Calculated properties

[DFT (r2SCAN)] monoclinic hafnium oxide in P2₁/c, F–F defect pair (FO–FO), lowest-energy configuration for each charge state (remark: the pair may not be bound; not checked against measurements): lowest principal value of the defect elastic dipole, q = +2, Fermi energy at the valence-band maximum (expansion positive) = -3.7 eV, elastic dipole tensor, middle principal component, q = +2, EF at VBM, positive if the defect expands the lattice = 3.3 eV, largest eigenvalue of the defect force-dipole tensor at charge +2, with the Fermi level at the valence band edge (positive when the defect expands the lattice) = 4.8 eV
[DD-r2SCAN] 4H-silicon carbide in P6₃mc, Si-site Cr (CrSi), lowest-energy configuration for each charge state (remark: not checked against measurements): lowest principal value of the force dipole tensor at defect charge q = 0 (positive when it dilates the crystal) = 3.4 eV, P2 (q = 0), elastic dipole tensor eigenvalue with P1 ≤ P2 ≤ P3 (positive for expansion) = 4.9 eV, largest principal value of the elastic dipole tensor in charge state 0 (positive for lattice expansion) = 4.9 eV